First-principles data

compound  system  functional  remark  result
CH3CHCH2* → CH2CHCH2* + H* elementary reaction on Si-terminated PtSi ((011) facet, axes b < a < c) with an Pt precoverage of 12.7 per nm²  slab area 1.58 × 10⁻¹⁴ cm² per cell  harmonic transition-state theory on RPBE//rev-vdW-DF2  the layer has a lower arrangement that the search missed; the surface itself rearranges; counts from the reactant's rearranged layer; the layer is metastable  reactive sticking coefficient at 300 °C (log10) -7.3
h-BN  V(B)-C(N) pair, at the measured lattice, charge -1, spin 1/2, about C1 symmetry, nucleus: C with 2 B at 1.56 to 1.69 Å and 1 N at 1.59 Å, part of the defect and with the most spin  HSE06 hybrid DFT  a lower, rearranged state exists  smallest-magnitude principal value of the ¹³C hyperfine tensor 15.9 MHz; ¹³C hyperfine principal value A2 (intermediate in magnitude) 17.1 MHz; A(¹³C) principal value (largest in magnitude) 190 MHz; core spin-polarisation contribution to the ¹³C Fermi contact term -66.4 MHz
Co(CH2CHCH2)(CO)3 on Si-precovered (16.1 nm⁻²), Si-terminated CoSi2(111)  slab area 1.49 × 10⁻¹⁴ cm² per cell  rev-vdW-DF2  -  smallest bond length between C of the adsorbate and Si of the surface 1.94 angstrom; maximum Co-C bond length within the adsorbate 2.21 angstrom; C-H bond length of the adsorbed species 1.15 angstrom; r_max(C–C), adsorbate-internal bonds 1.51 angstrom; maximum C-O bond length within the adsorbate 1.16 angstrom
ZnO(10-10) (wurtzite, clean surface)  surface O atom (bonded to 3 Zn, and to C of the adsorbate; 0.3 Å below the adsorbate-free surface's top heavy atom) beside intact adsorbed HCOOH, surface coverage 0.75 nm⁻²  r2SCAN on r2SCAN+rVV10 geometries  at best metastable, as a reacted form is lower  ground-state Bader charge of O -1.19 e; atoms-in-molecules (AIM) charge on O with the core vacancy present and its charge counted -0.75 e